DFT results

Within r2SCAN+rVV10, ReNbS3Se [P3m1, No. 156] is found to have a cell volume per atom of 19.2 Å3/atom.
CdMgGe2P4 [I-4, No. 82] was studied in r2SCAN, where its cell volume per atom equals 22.2 Å3/atom.
Within MS0, Au2YMg2 [I4/mmm, No. 139] is found to have a cell volume per atom of 21.1 Å3/atom.
Within MACE-MPA-0 (machine-learned potential), NiPt [R-3m, No. 166] is found to have a cell volume per atom of 13.6 Å3/atom.